Computed values

Compound & Space group & Case & Functional & Remark & Result \\
\hline
Nb2MoRu4Ag & P4/mmm & - & MACE-MPA-0 (machine-learned potential) & doubtful: it relaxed to a cell whose proportions differ from the given one's by over 8% & VRH shear modulus G 71.19 GPa; Young's modulus E in the Hill approximation 194.5 GPa; elastic tensor component C$_{11}$ 335.2 GPa; elastic tensor component C$_{12}$ 163.6 GPa; elastic tensor component C$_{13}$ 225.2 GPa; elastic tensor component C$_{33}$ 280.6 GPa \\
CoPd$_2$PtTe$_6$ & R-3 & - & MACE-MPA-0 (machine-learned potential) & - & VRH shear modulus G 21.07 GPa; Young's modulus E in the Hill approximation 57.24 GPa; elastic tensor component C$_{11}$ 112.3 GPa; elastic tensor component C$_{12}$ 63.88 GPa; elastic tensor component C$_{13}$ 46.38 GPa; elastic tensor component C$_{33}$ 82.29 GPa \\
Cs$_2$PdH$_6$ & Fm-3m & on the lattice of Rb2PdH6 & DFT-LDA & - & VRH shear modulus G 3.64 GPa; Young's modulus E in the Hill approximation 10.52 GPa; elastic tensor component C$_{11}$ 35.66 GPa; elastic tensor component C$_{12}$ 28.96 GPa; elastic tensor component C$_{44}$ 3.86 GPa \\
Pd$_3$Pb$_4$ & R-3m & - & PET-MAD-S 1.6 (machine-learned potential) & - & VRH shear modulus G 17.91 GPa; Young's modulus E in the Hill approximation 49.67 GPa; elastic tensor component C$_{11}$ 88.93 GPa; elastic tensor component C$_{12}$ 64.56 GPa; elastic tensor component C$_{13}$ 62.12 GPa; elastic tensor component C$_{33}$ 101.0 GPa \\
Sc2AuAl & P4/mmm & on the lattice of Sc2AuIn & PET-MAD-S 1.6 (machine-learned potential) & - & VRH shear modulus G 33.17 GPa; Young's modulus E in the Hill approximation 85.07 GPa; elastic tensor component C$_{11}$ 100.2 GPa; elastic tensor component C$_{12}$ 43.24 GPa; elastic tensor component C$_{13}$ 54.33 GPa; elastic tensor component C$_{33}$ 82.57 GPa \\
VMoPt$_{14}$ & Imm2 & - & PET-OMat-S (machine-learned potential) & - & VRH shear modulus G 50.51 GPa; Young's modulus E in the Hill approximation 141.5 GPa; ν$_H$ 0.400; polycrystalline longitudinal sound velocity 3.972 km s⁻¹; shear sound speed (polycrystalline) 1.620 km s⁻¹; elastic Debye temperature θ$_D$ 218.9 K \\
cubic Pb2NbIrO6 & Fm-3m & in the unit cell of Ba2NbIrO6 & SevenNet-l3i5 (machine-learned potential) & - & VRH shear modulus G 57.46 GPa; Young's modulus E in the Hill approximation 155.1 GPa; elastic tensor component C$_{11}$ 278.2 GPa; elastic tensor component C$_{12}$ 118.1 GPa; elastic tensor component C$_{44}$ 45.90 GPa; ν$_H$ 0.349 \\
NbNiMo$_4$ & Cmmm & - & SevenNet-0 (machine-learned potential) & - & VRH shear modulus G 45.13 GPa; Young's modulus E in the Hill approximation 126.2 GPa; ν$_H$ 0.398; polycrystalline longitudinal sound velocity 5.291 km s⁻¹; shear sound speed (polycrystalline) 2.179 km s⁻¹; elastic Debye temperature θ$_D$ 293.9 K \\